Computed values

| Formula | Space group | Theory | Lattice constant a [Å] | experiment |
|---|---|---|---|---|
| HgCr2Se4 | Fd-3m | PBE | 10.886 | a = 10.753 Å (cubic) |